Within DFT-r2SCAN, an In atom (bonded to 6 O; to 5 O without the defect; 2.60 Å from the defect) at an O vacancy holding two H (charge +2; as one H on metal and a hydroxyl; the missing O was bonded to 2 In and 1 Ga; nearest metals Ga at 1.9 Å, In at 2.0 Å, In at 2.3 Å, Ga at 3.3 Å and Zn at 3.6 Å) in a-InGaZnO4 model prepared by cooling at 3 K/ps (remark: such values missed their lab check, which had only other elements; a learned potential made the glass) is found to have a ¹¹⁵In quadrupole coupling C_Q (eQV_zz/h) of 117 MHz and an EFG tensor asymmetry of 0.85.